DD-r²SCAN + one-dimensional multiphonon theory with HSE06 coupling gives a Si_N center in wurtzite GaN (P63mc, #186) (net spin 0 μB at charge +5 and 1 μB at charge +4) (remark: it has rearranged away from the named sites; one charge is never the lowest (negative U); the same atoms are lower as another defect; an unsure charge correction; the carrier changes its orbital on the way; from an extrapolated curve; other routes probably dominate; such values missed their lab check badly, and real capture can be far faster) a direct multiphonon electron capture cross-section at 300 K, charge state +5 of 1.3e-23 cm². DD-r²SCAN + one-dimensional multiphonon theory with HSE06 coupling predicts that a N_O center in monoclinic HfO2 (P21/c, #14) (on the O site with 3 Hf neighbours at a mean 2.08 Å, net spin 0 μB at charge +3 and 1 μB at charge +2, in a metastable form at charge +2) (remark: one charge is never the lowest (negative U); a lower electronic state was found; the carrier changes its orbital on the way; one vibration describes it poorly; from an extrapolated curve; near or past the s-wave limit, so it only shows fast capture; such values missed their lab check badly, and real capture can be far faster) has a direct multiphonon electron capture cross-section at 300 K, charge state +3 of 5.1e-13 cm². HISS + one-dimensional multiphonon theory with HSE06 coupling predicts that the (V_N + Mg_Si) complex in β-Si3N4 (on the N site with 3 Si neighbours at a mean 1.73 Å, net spin 0 μB at charge -1 and 1 μB at charge -2) (remark: such values missed their lab check badly, and real capture can be far faster) has a direct multiphonon electron capture cross-section at 300 K, charge state -1 of 2.7e-19 cm². r²SCAN + one-dimensional multiphonon theory with HSE06 coupling gives interstitial H next to interstitial O in diamond cubic Si (Fd-3m) (net spin 0 μB at charge +1 and 1 μB at charge 0) (remark: one charge is never the lowest (negative U); from an extrapolated curve; other routes probably dominate; near or past the s-wave limit, so it only shows fast capture; such values missed their lab check badly, and real capture can be far faster) a direct multiphonon electron capture cross-section at 300 K, charge state +1 of 1.3e-13 cm². DD-r²SCAN + one-dimensional multiphonon theory with HSE06 coupling gives a Cu_Si center in 4H-SiC (on the hexagonal site of Si, net spin 3 μB at charge 0 and 2 μB at charge -1) (remark: other routes probably dominate; such values missed their lab check badly, and real capture can be far faster) a hole capture cross section by direct multiphonon emission at 300 K for the defect in charge state -1 of 6.9e-23 cm². HSE06 + one-dimensional multiphonon theory gives a N_O center in indium gallium zinc oxide (InGaZnO4) (P2/m, #10) (with its cations ordered, on the O site with 3 In + 1 Zn neighbours at a mean 2.12 Å, net spin 1 μB at charge +4 and 2 μB at charge +3, in a metastable form at charge +3) (remark: it has rearranged away from the named sites; one charge is never the lowest (negative U); an unsure charge correction; from an extrapolated curve; near or past the s-wave limit, so it only shows fast capture; such values missed their lab check badly, and real capture can be far faster) a direct multiphonon electron capture cross-section at 300 K, charge state +4 of 1.4e-11 cm², a direct multiphonon electron capture cross-section at 150 K, charge state +4 of 2.9e-11 cm², a direct multiphonon electron capture cross-section at 450 K, charge state +4 of 9.1e-12 cm², a direct multiphonon rate coefficient for electron capture at T = 300 K into the defect with initial charge q = +4 of 0.00033 cm³/s and an Ea of the electron capture cross section around 300 K, defect initially in charge state +4 of -0.03 eV.